Formula & System & Functional & Remark & Result \\
\hline
F on O's site in amorphous In-Ga-Zn oxide (In:Ga:Zn = 3:2:1) & at an O site originally bonded to Ga at 1.97 Å, In at 2.12 Å, In at 2.19 Å, In at 2.22 Å & r²SCAN & a learned potential made the glass; not checked against measurements; one site in one model; in a larger cell the conduction band may take its electrons & transition level below conduction band (+1/-1) -1.52 eV \\
Ge:Te (Fd-3m, 3.12 at.% substitutional, N_Te = 1.4×10²¹ cm⁻³) & neutral dopants arranged periodically, fixed undoped r2SCAN cell, without spin-orbit interaction, Ec evaluated at L & r²SCAN & the same calculation in HSE06 missed its lab check & rise of the absorption edge (undoped host with as many electrons in rigid bands) 0.803 eV; optical effective mass (undoped host with as many electrons in rigid bands) 0.248 m_e; unscreened plasma energy (undoped host with as many electrons in rigid bands) 3.90 eV \\